Computed values

atacamite (Cu2(OH)3Cl); DFT (r2SCAN); nearest neighbours (O–H): 0.97 Å; nearest neighbours (Cu–O): 1.93 Å; nearest neighbours (H–Cl): 2.08 Å
tetragonal CeP2S6 (P4_2/m); r2SCAN+rVV10; nearest neighbours (P–S): 2.01 Å; nearest neighbours (Ce–S): 2.77 Å
hexagonal YbH2 (P6_3/mmc); DFT (r2SCAN); nearest neighbours (Yb–H): 2.15 Å
triclinic C14H16F5N3O (P-1); r2SCAN+rVV10; nearest neighbours (C–H): 1.09 Å; nearest neighbours (C–N): 1.29 Å; nearest neighbours (C–F): 1.33 Å; nearest neighbours (C–C): 1.38 Å; nearest neighbours (O–N): 1.40 Å; nearest neighbours (C–O): 1.46 Å
monoclinic BaMg9Al3 (C2/m); DFT (r2SCAN); nearest neighbours (Al–Al): 2.89 Å; nearest neighbours (Mg–Al): 2.89 Å; nearest neighbours (Mg–Mg): 2.97 Å; nearest neighbours (Ba–Mg): 3.61 Å
CsMo6Te7 (R-3); r2SCAN+rVV10; nearest neighbours (Mo–Mo): 2.62 Å; nearest neighbours (Mo–Te): 2.72 Å; nearest neighbours (Cs–Te): 3.78 Å
orthorhombic HoMnGe (Pnma); DFT (r2SCAN); nearest neighbours (Mn–Ge): 2.60 Å; nearest neighbours (Ho–Ge): 2.96 Å
GdY3Fe4O12 (Pm); r2SCAN+U; nearest neighbours (Fe–O): 2.00 Å; nearest neighbours (Y–O): 2.23 Å; nearest neighbours (Gd–O): 2.27 Å
Zr4SiC2S (P-6m2); DFT (r2SCAN); nearest neighbours (Zr–C): 2.31 Å; nearest neighbours (Zr–S): 2.67 Å; nearest neighbours (Zr–Si): 2.86 Å
monoclinic K4PH (C2/c); r2SCAN+rVV10; nearest neighbours (K–H): 2.87 Å; nearest neighbours (K–P): 3.20 Å
triclinic LiH2C5O4 (P-1); DFT (r2SCAN); nearest neighbours (H–O): 1.03 Å; nearest neighbours (H–C): 1.08 Å; nearest neighbours (C–O): 1.23 Å; nearest neighbours (C–C): 1.39 Å; nearest neighbours (Li–O): 1.91 Å
tetragonal FeNpTiO6 (P4_2nm); r2SCAN+U; nearest neighbours (Ti–O): 1.95 Å; nearest neighbours (Np–O): 2.05 Å; nearest neighbours (Fe–O): 2.08 Å
cubic CaYAgAl (F-43m); DFT (r2SCAN); nearest neighbours (Ca–Ag): 3.17 Å; nearest neighbours (Ca–Al): 3.17 Å; nearest neighbours (Y–Ag): 3.17 Å
orthorhombic K2Ce2Se5 (Cmce); r2SCAN+rVV10; nearest neighbours (Ce–Se): 2.84 Å; nearest neighbours (K–Se): 3.24 Å
hexagonal Mg2Ni3Ga (P6_3/mmc); DFT (r2SCAN); nearest neighbours (Ni–Ga): 2.40 Å; nearest neighbours (Ni–Ni): 2.40 Å; nearest neighbours (Mg–Ni): 2.76 Å
Ta2WMo6 (C2/m); DFT (r2SCAN); nearest neighbours (Mo–Mo): 2.73 Å; nearest neighbours (Ta–Mo): 2.74 Å; nearest neighbours (W–Mo): 2.74 Å